DFT results

KZnSO$_4$Cl (P3)
functional: r2SCAN
volume: 18.7 Å³/atom

1T-HfS$_2$ (P$\bar{3}$m1)
functional: r2SCAN+D4
interlayer slip barrier per unit area: 1.65 meV/Å^2
sliding energy barrier (higher value if there are two interlayer gaps): 1.65 meV/Å^2

LuPd2Zn (Fm-3m)
functional: r2SCAN
formation energy per atom: -0.77 eV/atom

MgCdGeSe4 (Imma)
functional: r2SCAN
magnetization M: 0.00 μ_B/atom

SnTl$_2$Cl$_6$ (Fm$\bar{3}$m), temperature: 600, doping: 21
functional: a relaxation time of 10 fs in r2SCAN
doping-optimized n-type power factor at 600 K for a 10 fs scattering time: 7.3 μW/(cm K²)
maximum p-type power factor at 600 K (τ = 10 fs): 67.0 μW/(cm K²)

ordered K$_{1.5}$Li$_{1.5}$Bi (P2$_1$/m), temperature: 300
functional: Boltzmann equation in PET-MAD, on a structure that the potential relaxed and DFT didn't
average phonon thermal conductivity at 300 K from Boltzmann transport with an ML potential: 0.61 W m-1 K-1
BTE-calculated κ$_{latt}$ in the direction of easiest heat flow at 300 K (ML interatomic potential): 1.04 W m-1 K-1
smallest principal value of the MLIP-based BTE lattice thermal conductivity tensor at 300 K: 0.37 W m-1 K-1
ratio of maximum to minimum directional lattice thermal conductivity at 300 K from the Boltzmann transport equation with a machine learning interatomic potential: 2.86
mean phonon thermal conductivity κ$_{ph}$ at 300 K for isotopically pure material (Boltzmann transport, machine-learned force field): 0.61 W m-1 K-1
average phonon linewidth-to-frequency ratio at 300 K from the Boltzmann transport equation with a machine-learned interatomic potential: 5.5 %

AlAgMg (Pnma)
functional: r2SCAN
magnetization M: 0.00 μ_B/atom

Ti5N4S (R-3m)
functional: PBEsol
volume: 10.3 Å³/atom

CsSnCO$_3$F (Cm)
functional: r2SCAN
calculated bandgap energy: 3.79 eV

NbS$_2$F$_2$ (P$\bar{1}$)
functional: r2SCAN
magnetization M: 0.00 μ_B/atom

Hf$_2$NiS$_4$ (Cm), temperature: 600, doping: 21
functional: a relaxation time of 10 fs in r2SCAN with spin-orbit coupling
doping-optimized n-type power factor at 600 K for a 10 fs scattering time: 36.3 μW/(cm K²)
maximum p-type power factor at 600 K (τ = 10 fs): 15.0 μW/(cm K²)

AgLaRaCl$_6$ (P$\bar{6}$)
functional: r2SCAN
ε$_∞$: 3.54